Simulation summary

tetragonal manganese silver sulfide (MnAg<sub>3</sub>S<sub>4</sub>) [I-42m], (100) surface plane, 8.4 Å film
functional: PBEsol
net magnetization: 0.2 Bohr magnetons per atom

rhombohedral silver indium selenide [R-3m], Cu substituting for In (CuIn), 1 in 7
functional: r2SCAN+rVV10+SOC
remark: doubtful: it includes the strain energy of another functional's geometry
substitution energy E<sub>sub</sub>: 1.9 eV

KLiO [Cmce], (010) surface, 9.5 Å film
functional: PBEsol
ionization energy: 3.9 eV

BaSr3Zr4O12 [Pm], La substituting for Zr (site 1 of 2), 1 in 8
functional: PBEsol
remark: doubtful
cell spin magnetic moment: 0.302 Bohr magnetons
largest atomic spin magnetic moment: 0.127 Bohr magnetons